DFT results

At the DFT (LDA) level, CoAgAl2 (space group P4/mmm, no. 123) (-1.2% (001) biaxial strain) shows a density of states within about 0.2 eV of the Fermi level of 0.554 states/eV per atom, a mean Fermi velocity of 4.308 10⁵ m/s, a largest spin moment on one atom of 0.000 μB, an energy relative to the unstrained cell of 1.464 meV/atom and a mean in-plane stress, positive in tension of -1.527 GPa.
According to DFT-PBE, Zr2TiNiSi4 (space group Pm, no. 6) (-3% biaxial strain in (010), no Poisson relaxation) has a calculated band gap of 0.00 eV.
At the DFT (LDA) level, FeTi2S4 (space group C2/m, no. 12) (+3% (001) biaxial strain) shows an energy relative to the unstrained cell of 21.37 meV/atom and a mean in-plane stress, positive in tension of 7.558 GPa.
At the LAK level, Pt2HgSe3 (space group P-3m1) shows a density of states within about 0.4 eV of the Fermi level of 0.165 states/eV per atom.